1. HfNiBi (space group F-43m, No. 216), (110) plane strained biaxially by -1.5%: SevenNet-0 (machine-learned potential) total energy per atom referenced to zero strain 2.934 meV per atom, average in-plane stress (tensile positive) -1.619 GPa
2. ZnAl$_2$Se$_2$S$_2$ (space group P2, No. 3): r²SCAN ε$_∞$ (isotropic average) 5.234, long-wavelength refractive index n$_∞$ averaged over polarisation directions 2.288
3. MgAgInAl (space group Cm, No. 8), lattice fixed to that of MgAgInGa: HSE06 density of states within about 0.2 eV of the Fermi energy 0.233 states/eV per atom, ⟨v$_F$⟩ 11.26 10⁵ m/s
4. Ta3W2Mo (space group P4/mmm): rev-vdW-DF2 (remark: without LO-TO splitting) ω$_{max}$(Γ) 226 cm⁻¹